{"compound": "cubic BaSrAgBi", "space_group": "F-43m", "system": "-2% (111) biaxial strain", "method": "r2SCAN", "average volume per atom [Å^3/atom]": 34.1}
{"compound": "Cu9In4", "space_group": "P-43m", "system": "at 2.5 GPa", "method": "HSE06", "near-Fermi-level density of states (DOS, window half-width ≈ 0.4 eV) [states/eV per atom]": 0.134}
{"compound": "BaCo2Pb2", "space_group": "I4/mmm", "method": "PBEsol", "average volume per atom [Å^3/atom]": 23.4}
{"compound": "orthorhombic VBr2Cl", "space_group": "Ama2", "method": "r2SCAN", "near-Fermi-level density of states (DOS, window half-width ≈ 0.2 eV) [states/eV per atom]": 0.350, "spin polarization ratio near the Fermi energy [%]": 100, "largest on-site spin moment [μB]": 1.861}
{"compound": "monoclinic NbW6", "space_group": "C2/m", "method": "MACE-MPA-0 (machine-learned potential)", "incompressibility [GPa]": 346}
{"compound": "orthorhombic MgZr3Ir2NiGa2", "space_group": "Amm2", "method": "PBEsol", "formation energy per atom [eV/atom]": -0.70}
{"compound": "monoclinic C26H20N2O4Te4", "space_group": "C2/c", "method": "HSE06+D3(BJ)", "calculated direct band gap [eV]": 1.401}
{"compound": "hexagonal FeNiSi", "space_group": "P63/mmc", "method": "HSE06", "remark": "doubtful", "average volume per atom [Å^3/atom]": 11.5}
{"compound": "tetragonal In2PSb", "space_group": "P-4m2", "method": "HSEsol", "calculated energy gap [eV]": 0.00}
{"compound": "Ba2ZrGeO6", "space_group": "P4/mmm", "system": "P4/mmm order with 33% unlike pairs", "method": "LDA", "remark": "doubtful: it includes the strain energy of another functional's geometry", "energy relative to the ordered Fm-3m structure [meV/atom]": 61.02}
{"compound": "trigonal HfSn2S6", "space_group": "P-31m", "method": "HSE06", "remark": "doubtful: it includes the strain energy of another functional's geometry", "formation energy per atom [eV/atom]": -0.79}
{"compound": "hexagonal HfScAl", "space_group": "P63/mmc", "method": "r2SCAN", "average volume per atom [Å^3/atom]": 20.3}